Simulation summary

RPBE gives the (0001) surface of Sc2Hf8Sn2N9 [R-3m] (remark: on (0001), next to Sn) a dissociation barrier of adsorbed O2 (RPBE) of 0.35 eV and a RPBE energy of O2 fragments coadsorbed on neighboring sites of -2.72 eV.